Simulation summary

We ran transition-state theory on r2SCAN+rVV10 (no better than guessing on published processes) on the initial uptake of (cyclopentadienyl)trimethoxohafnium after the inhibitor (dimethylamino)trimethylsilane (100 Pa; a full layer wherever it stays) on bare W(110) against amorphous Si3N4 having 4.3 NH2 and 4.3 NH sites per nm² (under 10 Pa of precursor) (remark: this method missed its lab check on sticking probabilities; first steps on ideal surfaces, not a film's selectivity; one patch of a glass that a learned potential made; the slab has a lower form; this approach missed its lab check on selectivity; uptake on W(110) is rough) and found that its base-10 logarithm of the uptake rate on W(110) relative to Si3N4 at 150 °C is -10.0, its base-10 logarithm of the uptake rate on W(110) relative to Si3N4 at 250 °C is -9.1 and its base-10 logarithm of the uptake rate on W(110) relative to Si3N4 at 350 °C is -8.1.